formula, symmetry, case, measured, theory, result
In3GaN4, "P3m1, trigonal", "Sn incorporated on the Ga sublattice, 1 out of 4", -, GGA-PBEsol, length of lattice vector a 3.474 Å; lattice parameter c 11.31 Å; average distance from the impurity site to the 4 nearest atoms 2.140 Å; relative variation of the volume per atom 2.143 %
TiNbSi4, "F222, orthorhombic", -, -, GGA-PBEsol, length of lattice vector a 4.786 Å; lattice parameter b 8.250 Å; lattice parameter c 8.568 Å
Ga3AsSb2, "I-4m2, tetragonal", -, -, r²SCAN, length of lattice vector a 4.229 Å; lattice parameter c 17.94 Å
rutile HfO2, "P42/mnm, tetragonal", -, HfO2 (phase not stated): density = 10.2 g/cm³, r²SCAN, length of lattice vector a 4.816 Å; lattice parameter c 3.206 Å; density ρ 9.398 g/cc; mean NN distance 2.078 Å; average bond length from Hf to its 6 closest atoms 2.080 Å
PbSi2C3, "P63mc, hexagonal", "B incorporated on the C sublattice (next to 1 Si), 1 out of 18", -, r²SCAN, length of lattice vector a 3.277 Å; lattice parameter c 16.56 Å; average distance from the dopant atom to the nearest neighboring atom 1.933 Å; relative variation of the volume per atom 0.574 %
TiTaAlC, "P-3m1, trigonal", "In incorporated on the Al sublattice, 1 out of 8", -, GGA-PBEsol, length of lattice vector a 3.061 Å; lattice parameter c 13.83 Å; average distance from the impurity site to the 12 nearest atoms 2.984 Å; relative variation of the volume per atom 1.002 %
YBi2SbS6, "Cm, monoclinic", -, -, PBE+D3(BJ), length of lattice vector a 18.25 Å; lattice parameter b 3.949 Å; lattice parameter c 6.954 Å; conventional-cell β 96.68 °
SbSI, "Pnma, orthorhombic", "Te incorporated on the I sublattice, 1 out of 8", -, PBE+D3(BJ), length of lattice vector a 8.432 Å; lattice parameter b 4.055 Å; lattice parameter c 10.00 Å; average distance from the impurity site to the 2 nearest atoms 3.007 Å; relative variation of the volume per atom -1.081 %
Cd5S3Se2, "R3m, rhombohedral", "Cl incorporated on the S sublattice (site 1 of 3), 16.7% Cl substitution", -, GGA-PBEsol, length of lattice vector a 4.215 Å; lattice parameter c 52.26 Å; average distance from the impurity site to the 4 nearest atoms 2.756 Å; relative variation of the volume per atom 2.572 %
SrPd5, "P6/mmm, hexagonal", "La incorporated on the Sr sublattice, 25% La substitution", -, r²SCAN, length of lattice vector a 5.401 Å; lattice parameter c 4.417 Å; average distance from the impurity site to the 18 nearest atoms 3.344 Å; relative variation of the volume per atom -0.211 %
InNbSe2Te2, "P2/m, monoclinic", -, -, PBE+D3(BJ), length of lattice vector a 6.116 Å; lattice parameter b 3.672 Å; lattice parameter c 6.980 Å
WMoC2, "P-6m2, hexagonal", -, -, r²SCAN, length of lattice vector a 2.915 Å; lattice parameter c 5.663 Å; density ρ 12.10 g/cc; mean NN distance 2.199 Å; minimum nearest-neighbour distance 2.199 Å